wurtzite aluminum nitride, Ni on the Al site, charge q = +1, electron spin 1, symmetry ≈ C_3v by HSE (remark: may be spin-contaminated) -> summed spin population Σρ(Al) 0.06 electrons, summed spin population Σρ(N) 0.29 electrons, summed spin population Σρ(Ni) 1.65 electrons
α-Al2O3 (R-3c), Y on Al's site next to interstitial H, charge 0, spin 1/2, about C1 symmetry by r²SCAN on HSE06 geometries (remark: this charge is never the stable one) -> summed spin population Σρ(Al) 0.02 electrons, summed spin population Σρ(H) 0.66 electrons, summed spin population Σρ(O) 0.33 electrons, summed spin population Σρ(Y) 0.00 electrons
rutile germanium dioxide, Al–Al defect pair (Al_Ge–Al_Ge), 0 charge state, spin-1, near-Cs symmetry by HSE -> summed spin population Σρ(Al) -0.02 electrons, summed spin population Σρ(Ge) -0.03 electrons, summed spin population Σρ(O) 2.05 electrons
m-hafnium oxide, W–Al defect pair (W_Hf–Al_Hf), charge state -2, total spin 3/2, approximate point group C1 by HSE -> summed spin population Σρ(Al) 0.00 electrons, summed spin population Σρ(Hf) 0.10 electrons, summed spin population Σρ(O) 0.62 electrons, summed spin population Σρ(W) 2.27 electrons
A-lanthanum oxide, Ge–Al defect pair (Ge_La–Al_La), charge state 0, total spin 1/2, approximate point group C1 by DD-PBE0 on HSE06 geometries (remark: this charge is never the stable one) -> summed spin population Σρ(Al) 0.01 electrons, summed spin population Σρ(Ge) 0.50 electrons, summed spin population Σρ(La) 0.04 electrons, summed spin population Σρ(O) 0.46 electrons
cubic carbon (Fd-3m, cubic), Be–Al defect pair (Be_C–Al_C), q = 0, S = 1/2, approximate Cs symmetry by r²SCAN on HSE06 geometries -> summed spin population Σρ(Al) 0.04 electrons, summed spin population Σρ(Be) 0.01 electrons, summed spin population Σρ(C) 0.95 electrons